DFT results

## CuAu-I-type Ga2AsSb, -1.2% biaxial strain in the (001) plane
LDA results
E_strained − E_unstrained: 2.356 meV per atom
half-trace of the in-plane stress tensor (compression negative): -1.291 GPa

## InGaP2 (P3m1), +4.5% biaxial strain in the (0001) plane
vdW-DF results
E_strained − E_unstrained: 37.00 meV per atom
half-trace of the in-plane stress tensor (compression negative): 4.743 GPa